Formula  Symmetry  Functional  Volume [Å³/atom]
FrRb3Au4  R-3m  r²SCAN  36.1
Tl2CrNpO8  Cmmm  r²SCAN  13.2
Rb2Cd2USe4  C2/m  r2SCAN+rVV10  29.9
Eu2IrH6  Fm-3m  r²SCAN  11.8
MnFe6Si  Cmmm  r²SCAN  11.6
CaNbIr2Al  I-4m2  r²SCAN  19.3
La2Ru3Si5  P4/mnc  r²SCAN  17.3
CaCo2Ga3  Cmcm  r²SCAN  16.4